{"compound": "CH2NH on the N/Ti-terminated (100) surface of TiN", "method": "rev-vdW-DF2", "smallest bond length between N of the adsorbate and Ti of the surface [angstrom]": 2.16, "intramolecular C–H bond length of the adsorbed species [angstrom]": 1.09, "intramolecular C–N bond length of the adsorbed species [angstrom]": 1.29, "intramolecular N–H bond length of the adsorbed species [angstrom]": 1.03}